Within r²SCAN, MnTa3 in No. 123 is found to have a bulk modulus of 221 GPa. CaSb4O4(SO4)2(OH)2·2H2O in No. 15 was studied in r2SCAN+rVV10, where its m*e (∥ layers) equals 0.86 m₀, its electron effective mass for density of states calculations equals 1.5 m₀, its conduction band effective density of states Nc at 300 K equals 4.7e+19 cm^-3, its energy offset of the second conduction band from the first equals 0.11 eV, its hole effective mass mh* equals 4.3 m₀ and its effective hole mass in the layer plane equals 2.9 m₀. YScAgAu in P4mm was studied in r²SCAN, where its CIE L* equals 71, its a* equals 6, its CIELAB b* equals 17 and its chroma C* equals 18. AsCs3O4 in No. 62 was studied in r²SCAN, where its mean Bader basin volume V_Bader of Cs equals 35.1 Å³, its mean Bader basin volume V_Bader of As equals 8.0 Å³ and its mean Bader basin volume V_Bader of O equals 18.1 Å³.